DFT results

Q: What does DFT-r2SCAN give for SrRhIn2Al2 (space group Pmma)?
A: The formation enthalpy is -0.63 eV atom⁻¹.